{"formula": "Ba2Pd3P", "sg": "Pmm2", "xc": "r2SCAN", "lattice constant a [Å]": 4.319, "lattice constant b [Å]": 4.624, "lattice constant c [Å]": 7.607, "density [g/cm³]": 6.830, "mean distance to the nearest neighbour [Å]": 2.732}
{"formula": "HfTaGaC", "sg": "P-3m1, trigonal", "case": "(11-20) in-plane biaxial strain of -1%", "xc": "r2SCAN", "lattice constant a [Å]": 3.175, "lattice constant c [Å]": 13.57, "density [g/cm³]": 12.27, "mean distance to the nearest neighbour [Å]": 2.354, "shortest distance from Hf to its first shell of neighbours [Å]": 2.224, "longest distance from Hf to its first shell of neighbours [Å]": 2.239}
{"formula": "K2AlF6", "sg": "P-3m1", "xc": "PBEsol", "lattice constant a [Å]": 5.605, "lattice constant c [Å]": 4.599, "density [g/cm³]": 2.909, "mean distance to the nearest neighbour [Å]": 2.028}
{"formula": "BaAg2Sn2", "sg": "I4/mmm, tetragonal", "xc": "PBEsol", "lattice constant a [Å]": 4.783, "lattice constant c [Å]": 11.37, "density [g/cm³]": 7.541, "mean distance to the nearest neighbour [Å]": 2.955, "shortest distance from Sn to its first shell of neighbours [Å]": 2.775, "longest distance from Sn to its first shell of neighbours [Å]": 2.867, "measured": "a = 4.81, c = 11.35 Å (ThCr2Si2 type, X-ray diffraction), density = 7.47 g/cm³ (ThCr2Si2 type, X-ray density, X-ray diffraction)"}